Simulation summary

AlBP2 (R3m) (ε_[0001] = -0.8%, uniaxial) was studied in PBEsol on HSE06 bands + spin-orbit coupling, where its average μe perpendicular to the stress direction at T = 300 K equals 435.1 cm² V⁻¹ s⁻¹.